PBEsol+DMFT run on TaNbIrAl3 (P63mc) finished: highest long-lived on-site d-electron moment in the paramagnetic (PM) phase = 0.086 Bohr magnetons, largest unscreened (instantaneous) d-shell local moment = 1.740 Bohr magnetons, quasiparticle mass enhancement 1/Z = 1.038